Calculated properties

Calculations on PbYCuSe3 (No. 63) with r²SCAN, averaged at 300 K yield a ⟨mh*⟩ of 1.05 m_0.
Calculations on Ba2TeO4 (No. 42) with r²SCAN, averaged at 300 K yield a ⟨mh*⟩ of 3.00 m_0.
With r²SCAN, averaged at 300 K, we obtain for SrZrN2 (No. 129) a ⟨mh*⟩ of 0.69 m_0.
With a calculation of effective masses (r²SCAN on HSE06's structure, without spin-orbit coupling), we obtain for Ca6SiN2Se (No. 44) a ⟨mh*⟩ of 0.42 m_0, an electron DOS mass of 0.59 m_0, a m*e along the lightest axis of 0.35 m_0, a maximum directional electron effective mass of 0.43 m_0, a CB to CB+1 separation ΔE at the CBM k-point of 0.01 eV and a m*_DOS,h of 0.69 m_0.
With r²SCAN+rVV10, averaged at 300 K, we obtain for KMn2AsSe (No. 107) a ⟨mh*⟩ of 0.47 m_0.
With r²SCAN+rVV10, averaged at 300 K, we obtain for NiSnS2Br2 (R-3m) a ⟨mh*⟩ of 1.98 m_0.
With r²SCAN, averaged at 300 K, we obtain for lithium hydroxide (No. 129) a ⟨mh*⟩ of 3.51 m_0.
Calculations on ordered Ta0.5Nb0.5O2Br (No. 6) with a calculation of effective masses (r²SCAN on HSE06+D3's structure, without spin-orbit coupling) yield a ⟨mh*⟩ of 2.07 m_0, an electron DOS mass of 1.54 m_0, a m*e along the lightest axis of 0.35 m_0, a CB to CB+1 separation ΔE at the CBM k-point of 0.52 eV, a m*_DOS,h of 4.35 m_0 and a minimum eigenvalue of the hole effective-mass tensor of 0.94 m_0.
Calculations on Ca2ZnN2 (I4/mmm) with r²SCAN, averaged at 300 K yield a ⟨mh*⟩ of 1.08 m_0.
With r²SCAN+rVV10, averaged at 300 K, we obtain for Sr4Bi2O (I4/mmm) a ⟨mh*⟩ of 0.41 m_0.
With r²SCAN+rVV10, averaged at 300 K, we obtain for B1 scandium nitride a ⟨mh*⟩ of 0.42 m_0.
Calculations on LuMgAlC2 (No. 156) with r²SCAN, averaged at 300 K yield a ⟨mh*⟩ of 0.49 m_0.